DFT results

compound  system  theory  r(Sn–O_leaving) [angstrom]  modulus of the imaginary frequency ωi [cm⁻¹]
third transition state in the aqueous cleavage of the Sn-O bond of Sn(CH3)2(OH)-OSn(OH)2CH3 (a cluster model of a tin-oxo resist) by HF2⁻  3 further explicit waters, etchant at 1 mol/L, a path on which the metal first binds the new group; at this point: 2 H transfers  B3LYP-D4/C-PCM  2.081  268
the second transition state in the aqueous cleavage of the Sn-O bond of Sn(CH3)2(OH)-OSn(OH)2CH3 (a cluster model of a tin-oxo resist) by HF  3 further explicit waters, etchant at 1 mol/L, a path on which the metal first binds the new group; at this point: 2 H transfers  B3LYP-D4/C-PCM  2.062  1275